Calculated properties

## amorphous In-Ga-Zn oxide (In:Ga:Zn = 2:1:3), O atom (neighbours Zn at 1.98 Å (which has 4 O), In at 2.05 Å (4 O), In at 2.22 Å (6 O); 2.28 Å from the defect) at an O vacancy (charge +2; the missing O was bonded to 3 In and 1 Zn; nearest metals Zn at 2.1 Å, In at 2.2 Å, In at 2.4 Å, In at 2.6 Å and In at 3.5 Å)
r2SCAN ΔSCF results
remark: not checked against measurements; a learned potential made the glass; includes a lasting rearrangement of the glass; without the cell's charged background, about 0.2 eV higher per unit of positive charge
core-level O 1s binding-energy shift (relative to its element's mean in the defect-free film): 0.39 eV

## wurtzite GaN (P63mc), Li on Ga's site next to interstitial Be, charge +1, spin 1/2, about Cs symmetry, nucleus: Ga with 4 N at 1.89 to 2.03 Å and 1 Li at 2.28 Å, 2.03 Å from the atom with the most spin
r2SCAN on HSE06 geometries results
quadrupole coupling eQVzz/h of ⁶⁹Ga: 32.5 MHz
net spin on the atom (in its Voronoi cell): -0.002 electrons

## non-crystalline Ga<sub>2</sub>O<sub>3</sub>, Ga atom (bonded to 4 O; 3.06 Å from the defect) at an O vacancy (charge +2; the missing O was bonded to 4 Ga; nearest metals Ga at 2.0 Å, Ga at 2.1 Å, Ga at 2.5 Å, Ga at 2.7 Å and Ga at 3.1 Å)
LAK on r2SCAN geometries results
remark: such values missed their lab check; a learned potential made the glass
quadrupole coupling C_Q of ⁷¹Ga: 8.4 MHz

## reaction Cu(P(CH3)3)(Cp)* → Cu(Cp)* + P(CH3)3* on Al-terminated θ-CuAl2(001) precovered with 6.0 C2H5 per nm², supercell area of 1.83 nm²
rev-vdW-DF2 results
remark: this method missed its lab check on clean surfaces' barriers; the surface itself rearranges; the layer rearranges into a higher form than its reference, and a lower one may exist; the search may have missed a lower arrangement of the layer; getting through the layer probably has a higher barrier
energy of the transition state relative to the gas-phase reactant: 1.27 eV